crystal  case  theory  remark  lowest charge state that is stable [e]
monoclinic hafnium dioxide  hafnium-site nickel  r2SCAN with HSE06 band edges  a charge may not be stable; this method missed its lab check  -4